Computed values

monoclinic Ba2OHI(100) surface (space group C2/m) (6.1 Å slab) was studied in DFT-LDA, where its E_vac − E_CBM equals 2.2 eV.
Within HISS, the (11-20) surface of CsCaSbBr6 (space group P312) (3.7 Å film) is found to have an E_vac − E_CBM of 3.9 eV.